Simulation summary

Compound & Case & Method & Remark & XPS chemical shift of Ru 3d5/2 from the substrate component [eV] & Ru 3d5/2 core-level shift excluding final-state screening, relative to the same line of the substrate [eV] & Screening component of the substrate-referenced ruthenium 3d5/2 binding-energy shift [eV] \\
\hline
clean RuAl(110) & surface Ru atom (bonded to 6 Al and 4 Ru, and to I of the adsorbate; level with the adsorbate-free surface's top heavy atom; one of 4 alike) beside intact adsorbed TiI4, surface coverage 1.00 nm⁻² & r²SCAN ΔSCF on r²SCAN+rVV10 geometries & its lab check passed, but had no case like this; partly dissociated, with a bond stretched by over 18%; at best metastable, as a reacted form is lower & 0.02 & 0.05 & -0.03 \\